Calculated properties

formula & system & functional & remark & result \\
\hline
a-InGaZnO$_{4}$ at a low density of 5.24 g/cm³ & O atom (bonded to 1 In, 1 Ga and 1 Zn at 1.84 to 2.13 Å), no defects, quench #4 & r2SCAN with semicore states & such values missed their lab check; a learned potential made the glass & ¹⁷O QCC (C_Q) 4.10 MHz \\
amorphous In-Ga-Zn oxide (In:Ga:Zn = 4:1:1) & O atom (bonded to 4 In at 2.09 to 2.36 Å), defect-free, quenched sample 3 & HSE06 on r2SCAN geometries & such values missed their lab check; a learned potential made the glass & ¹⁷O QCC (C_Q) 2.58 MHz \\
In-Ga-Zn oxide (amorphous, 2:2:1 metal atomic ratio) & O atom (bonded to 2 In and 2 Zn; 3.88 Å from the defect) at interstitial H (charge -1; as H on metal; nearest metals In at 1.8 Å, In at 1.9 Å, Ga at 2.7 Å, Ga at 3.2 Å and In at 3.4 Å) & r2SCAN & such values missed their lab check; a learned potential made the glass; usually not the lowest form at this charge & ¹⁷O QCC (C_Q) 1.58 MHz; quadrupolar asymmetry 0.40 \\
a-Ga-Zn-O (cation ratio Ga:Zn = 1:5) & O atom (bonded to 4 Zn; 3.62 Å from the defect) at an O vacancy holding two H (charge +2; as one H on metal and a hydroxyl; the missing O was bonded to 2 Ga and 1 Zn; nearest metals Ga at 1.4 Å, Zn at 1.9 Å, Ga at 2.3 Å, Zn at 3.6 Å and Zn at 3.6 Å) & HSE06 on r2SCAN geometries & such values missed their lab check; a learned potential made the glass; includes a lasting rearrangement of the glass & ¹⁷O QCC (C_Q) 1.78 MHz \\
In-Ga-Zn oxide (amorphous, 10:1:1 metal atomic ratio) & O atom (bonded to 2 In and 1 Ga; 2.65 Å from the defect) at interstitial H (charge +1; as a hydroxyl; nearest metals In at 2.5 Å, In at 2.6 Å, Zn at 2.8 Å, In at 3.1 Å and Ga at 3.3 Å) & r2SCAN & such values missed their lab check; a learned potential made the glass; the sign means little, as η is near 1 & ¹⁷O QCC (C_Q) 4.79 MHz; quadrupolar asymmetry 0.97 \\